Simulation summary

## diffusion of the pair of substitutional Ru and a vacancy on Al sites along the Σ3 (111)[1-10] symmetric tilt grain boundary in CsCl-type RhAl
DFT (PBEsol) results
remark: not checked against measurements; the defect's lowest form includes an antisite, and might come apart; not relaxed in its magnetic state
defect segregation energy, E_seg, from the RhAl bulk to the boundary (negative for attraction): -1.64 eV